Pd8Te7Cl (space group Pmm2) (middle dopant pair) was studied in SevenNet-0 (machine-learned potential) (remark: doubtful: the cell's symmetry or starting geometry may have kept it from a lower structure), where its interaction energy of the pair (negative for attraction) equals 0.164 eV.
MgLaPd2Zn (space group I-4m2) was studied in DFT-r2SCAN, where its lattice constant a equals 4.073 Å and its lattice constant c equals 12.21 Å.
The N_O defect (1-fold site) in a sheet of copper(II) sulfate (1/16 substitution) was studied in DFT-HSE06 (remark: not the ground state), where its computed widest gap near the Fermi level equals 2.869 eV, its computed gap between filled and empty levels equals 1.305 eV, its net spin moment of the cell equals 3 μB and its largest spin moment on one atom equals 0.737 μB.
Within rev-vdW-DF2, Sn2Se3Te (space group Cc) is found to have a mean distance from Sn to its 6 nearest neighbours of 2.818 Å.
MoWPt6Cu4 (space group I4/mmm) was studied in EAM (force field), where its shear modulus (Hill average) equals 48.66 GPa, its Young's modulus (Hill average) equals 134.7 GPa, its highest zone-centre vibration of the computed cell equals 222.0 cm⁻¹, its energy of mixing from MoPt3Cu2 and WPt3Cu2 in the P4/mmm structure equals 0.701 meV/atom, its Poisson's ratio (Hill average) equals 0.385 and its longitudinal speed of sound in a polycrystal equals 3.919 km/s.
A neutral Ag vacancy (next to 6 Ag and 6 Cu) in Ag2Cu2Al (space group P3m1) (40-atom cell, from the pure elements) was studied in SCAN+rVV10 (remark: doubtful: it includes the strain energy of another functional's geometry), where its formation energy equals 1.2 eV.
ScGaN2 (010) (space group Cm) (8.4 Å thick film) was studied in CHGNet 0.3.0 (machine-learned potential), where its surface energy equals 0.8 J/m2.
Within PBEsol+SOC, CeNi2P2 (100) (space group I4/mmm) (7.8 Å thick film) is found to have a computed band gap of 0.0 eV.